Calculated properties

When the etch step (*O)2Si(OH)2 + HF(g) + HF(g) → (*O)2SiF(OH) + HF(g) + H2O(g) (HF replacing OH, with a second HF as the proton's relay) on amorphous SiO2 with an OH coverage of 4.1 nm⁻² (four-coordinate silicon site, initial bond distances to oxygen 1.60, 1.63, 1.64 and 1.64 Å, 1.45 nm² cell) is calculated with ωB97M-V//r2SCAN+rVV10 with a CCSD(T) cluster correction (remark: r2SCAN+rVV10 missed its lab check on barriers; a higher saddle may lie on the way; one patch of a glass that a learned potential made; one site of one small amorphous model; the surface is metastable, as it has a lower form), the forward activation barrier starting from the adsorbed reactant is 0.89 eV, the saddle-point energy relative to the separated reactants is -0.20 eV, the backward barrier from the adsorbed product state is 0.83 eV and the Ea,overall (largest rise from any state to a later one, incl. desorption) is 0.89 eV.
When the reaction O-H* + Sn(NMe2)4 → O-Sn(NMe2)3* + HNMe2 (first ligand exchange) on Si(100)-(2×1) with 0.5 ML OH and 0.5 ML H, one of each per dimer, every OH on the same side of the dimer row (1.18 nm² surface cell) is calculated with HSE06-D3(BJ)//r2SCAN+rVV10 (remark: r2SCAN+rVV10 missed its lab check on barriers; a lower path may exist), the surface reaction barrier from the adsorbed reactant, E_act is 0.12 eV, the ΔETS with reactants at infinite separation as reference is -1.16 eV, the backward barrier from the adsorbed products is 0.68 eV and the Ea,overall incl. desorption (largest energy increase from any state to a later one) is 0.44 eV.
We ran rev-vdW-DF2//r2SCAN+rVV10 on the reaction SbH* → Sb* + H* (decomposition of an adsorbed fragment; the group's H moves to a surface Si atom that is two bonds from its site) bridging the two atoms of one dimer (Si and Si) on otherwise clean Si0.5Ge0.5(001)(2×1) of an unrelaxed epilayer lattice-locked to silicon, −2.0% biaxial strain (2.36 nm² surface cell) (remark: r2SCAN+rVV10 missed its lab check on barriers; one random arrangement of the alloy) and found that its energy barrier is 0.31 eV and its ΔE‡_rev is 0.49 eV.
When the etch step CH2F2(g) → CH2F (on 1 As) + F (on 1 Ga) (CH2F2 breaking its C-F bond) on bare GaAs(110) (1.35 nm² cell) is calculated with RPBE//r2SCAN+rVV10 (remark: not checked against measurements), the E(TS) − E(adsorbed reactants) is 1.11 eV, the saddle-point energy relative to the separated-reactant asymptote is 1.22 eV, the backward activation energy Ea,b is 1.58 eV and the overall energy barrier (largest rise from any state to a later one) is 1.22 eV.
When the etch step (*N)2(*NH)Si(OCH3) + HF(g) + H2O(g) → (*N)2SiF(OCH3)···*NH2 + H2O(g) (HF adding across the Si-N back bond (to *NH), with H2O as the proton's relay) on β-Si3N4(0001) with 6.0 NH2 and 6.0 NH per nm² (1.50 nm² cell) is calculated with HSE06-D3(BJ)//r2SCAN+rVV10 with a ωB97M-V cluster correction (remark: r2SCAN+rVV10 missed its lab check on barriers), the E(TS) − E(adsorbed reactants) is 1.36 eV, the saddle-point energy relative to the separated-reactant asymptote is 0.03 eV and the effective activation energy Ea,eff (largest rise from any state to any subsequent state, desorption included) is 1.65 eV.
We ran ωB97M-V//r2SCAN+rVV10 on the reaction S-H* + SiH3(NiPr2) → S-SiH3* + HNiPr2 (first ligand exchange) on Ge(100)-(2×1), with one SH and one H on each dimer, and every SH on the same side of the row (1.28 nm² cell) (remark: r2SCAN+rVV10 missed its lab check on barriers) and found that its surface reaction barrier from the adsorbed reactant, E_act is 0.51 eV, its ΔETS with reactants at infinite separation as reference is -0.13 eV, its backward barrier from the adsorbed products is 0.94 eV and its Ea,overall incl. desorption (largest energy increase from any state to a later one) is 0.53 eV.
When the reaction O-H* + (O)2Ta(NtBu)(NEt2)* → (O)3Ta(NtBu)* + HNEt2 (later ligand exchange; following O-H* + Ta(NtBu)(NEt2)3 → O-Ta(NtBu)(NEt2)2* + HNEt2 and then O-H* + O-Ta(NtBu)(NEt2)2* → (O)2Ta(NtBu)(NEt2)* + HNEt2; the grafted Ta is bonded to two O and one OH of the surface) on (0001) surface of α-Al2O3, hydroxylated with 15.3 bridging OH per nm² (1.37 nm² supercell) is calculated with r2SCAN+rVV10 (remark: this method missed its lab check on barriers), the energy barrier is 0.26 eV, the backward activation energy from the adsorbed product complex is 0.72 eV and the overall ΔE‡ including the desorption step (greatest rise from any state to any that follows it) is 1.07 eV.
When the ligand transfer F* + SiBr4 → Br* + SiFBr3, which hands Br to a top In atom (originally bonded to 3 O and 3 F) on fluorinated bixbyite In2O3(111), with 3.4 F per nm² (1.78 nm² cell) is calculated with r2SCAN+rVV10 (remark: this method missed its lab check on barriers; a higher saddle may lie on the way; a lower path may exist; the barrier may be largely the molecule's release from another site; the reagent may bind far more strongly at the surface's O), the forward activation barrier starting from the adsorbed reactant is 1.15 eV and the Ea,overall (largest rise from any state to a later one, incl. desorption) is 1.15 eV.